Task: estimate the r2SCAN meta-GGA result for W7Mo [#229].
Answer: bulk modulus 314 GPa